Computed values

| Formula | Symmetry | System | Theory | Remark | Result |
|---|---|---|---|---|---|
| orthorhombic LaNiPb$_{3}$(1 1 0) | Cmmm | spin polarisation off | r2SCAN meta-GGA | - | work function 3.9 eV |
| tetragonal Ti$_{3}$BeGe$_{4}$Sb$_{2}$(0 0 1) | P4/nmm | slab: large | r2SCAN meta-GGA | - | adsorption energy of F by r2SCAN -0.40 eV |
| rhombohedral LuY$_{3}$Ti$_{4}$O$_{14}$ | R$\bar{3}$m | - | r2SCAN meta-GGA | - | density 5.57 g/cm³; energy above competing phases 11 meV/atom; cohesive energy 7.05 eV/atom |
| monoclinic PdPt$_{3}$Pb$_{4}$(1 0 $\bar{2}$) | P2$_{1}$/m | - | r2SCAN meta-GGA | perhaps lowered by a distortion | surface energy 0.7 J/m2 |